Calculated properties

triclinic ordered MgAu2Se1.5S2.5 (space group P1) by DFT-LDA (remark: doubtful: it includes the strain energy of another functional's geometry) → heat of formation -0.5 eV per atom